Computed values

- orthorhombic ZrIrZn [#63], (130)-oriented surface: r2SCAN meta-GGA work function φ 3.90 eV
- tetragonal Th3OsC3 [#123]: the RPA on the volume (on r2SCAN's orbitals) RPA equilibrium volume 18.65 Å3/atom
- Hg4Se3S [Pmn21]: HSE06 with spin-orbit coupling spin–orbit lowering of the HSE06 gap E_g 0.00 eV
- Y12Co6Ga [Im-3]: r2SCAN meta-GGA density 5.45 g/cm3, E_compound − E_competing phases 29 meV/atom, cohesive energy 4.38 eV per atom, total DOS at the Fermi energy 0.71 per eV per atom
- tetragonal YIn2Sn [#123]: r2SCAN+rVV10 average volume per atom 24.6 Å3/atom
- Mn2CrSbO6 [R3], double counting: following, bands: pbesol, kelvin: 600: PBEsol+DMFT at 600 K spectral weight on magnetic ions normalised to the total at the poorer edge of the DMFT energy gap, assigned 0 if there is no gap or a broad band sets it 0.00 %
- rhombohedral RbScSe2 [#166]: r2SCAN meta-GGA bulk elastic modulus 44 GPa
- tetragonal Ti2ON [#123]: r2SCAN+DMFT at 600 K spectral weight on magnetic ions normalised to the total at the poorer edge of the DMFT energy gap, assigned 0 if there is no gap or a broad band sets it 0.00 %
- monoclinic Hf2ZrO [#9]: derived from r2SCAN and from the RPA on formation and cohesion (on r2SCAN's orbitals) RPA–DFT formation energy discrepancy 0.039 eV per atom
- monoclinic SrFeSbO5 [#15], (100)-oriented surface: r2SCAN+U ionization energy 5.81 eV
- Mg3TeSe2 [Cc]: diffusion Monte Carlo on cohesion (with LDA's fixed nodes) atomisation energy per atom calculated with diffusion QMC 3.43 eV per atom
- tetragonal SmRu2Si2 [#139], (001)-oriented surface: r2SCAN meta-GGA work function φ 2.29 eV
- ZrCoSi [Pnma], (112) surface: r2SCAN meta-GGA work function φ 4.05 eV
- monoclinic Mn2Fe3 [#15]: r2SCAN meta-GGA calculated band gap 0.00 eV
- LaCrSe3 [Pnma]: r2SCAN meta-GGA highest magnetic moment on any atom 2.94 μ_B, magnetic polarization J 0.00 T, energetic preference for ferromagnetism over the lowest-lying alternative ordering -2 meV per magnetic atom
- MnRh2O4 [Fd-3m]: r2SCAN meta-GGA density 6.76 g/cm3, E_compound − E_competing phases 46 meV/atom, cohesive energy 4.88 eV per atom